* BP3N6 in P1: r²SCAN volume 9.9 Å^3/atom
* Mo3Mn in P4/mmm: r²SCAN modulus of rigidity (G) 89 GPa, Young's modulus of elasticity 233 GPa
* hexagonal YAl(BO3)2 in P63/m: DD-RSH-CAM with spin-orbit coupling calculated band gap E_g 9.58 eV
* tetragonal Ba2MnTaO6 in I4/mmm: r²SCAN+U volume 13.4 Å^3/atom
* rhombohedral Mg4HfN4 in R-3m: r²SCAN volume 11.3 Å^3/atom
* hexagonal AuGaTiS4 in P63mc: r²SCAN+rVV10 volume 20.1 Å^3/atom
* triclinic Cu3Ni4O7 in P1: r²SCAN+U modulus of rigidity (G) 79 GPa, Young's modulus of elasticity 206 GPa
* tetragonal FeF4 in I41md: HSE06 calculated band gap E_g 3.70 eV
* Sm2CrCo3Si4 in P-4m2: r²SCAN theoretical density 6.87 g/cc, energy above the convex hull of competing phases 29 meV atom⁻¹, electronic DOS g(E_F) 0.47 per eV per atom
* triclinic SiTeSe in P-1: r²SCAN+rVV10 net magnetization 0.00 μB per atom
* tetragonal GdCo in I41/amd, (001) slab: r²SCAN γ_surf 1.12 J/m2
* diamond-cubic Ge in Fd-3m: r²SCAN net magnetization 0.00 μB per atom
* cubic VGe in P213, (210) slab: r²SCAN γ_surf 1.75 J/m2
* monoclinic ZrMo2O6 in P21/c: r²SCAN formation energy from the elements -2.63 eV/atom
* monoclinic Sr2AlGeRu2O10 in P2/c, (010) slab: r²SCAN γ_surf 1.31 J/m2
* Sr4ZnO5 in Pnma: r²SCAN calculated smallest direct gap 2.83 eV
* trigonal WCu3 in P-3m1: r²SCAN formation energy from the elements 0.29 eV/atom
* Li8GeO3N2 in C2: r²SCAN theoretical density 2.70 g/cc, cohesive energy 3.86 eV/atom
* cubic Cs3Al3Si20 in Pm-3n, spin polarization neglected: LAK volume 22.6 Å^3/atom
* tetragonal LaPtPO in I4/mmm: r²SCAN+rVV10 calculated band gap E_g 0.00 eV
* monoclinic Ni2Rh2O5 in C2/m: r²SCAN+U theoretical density 7.17 g/cc, energy above the convex hull of competing phases 77 meV atom⁻¹, electronic DOS g(E_F) 0.20 per eV per atom
* orthorhombic Ca2Ga2O5 in Ima2: r²SCANh net magnetization 0.00 μB per atom
* tetragonal Nb2Fe in P4/mmm: r²SCAN net magnetization 0.38 μB per atom
* Heusler Co2TiAl in Fm-3m, double counting: fixed, bands: pbesol, kelvin: 600: PBEsol+DMFT at 600 K with a fixed double counting, paramagnetic PM-state E_gap (DMFT) 0.0 eV, mass enhancement m*/m from DFT+DMFT 1.65, DMFT electronic specific heat coefficient per formula unit 17.8 mJ/(mol K²), maximum persistent local magnetic moment along one axis in the paramagnetic state (DMFT) 0.34 μB, largest instantaneous local magnetic moment along one axis from DMFT 1.58 μB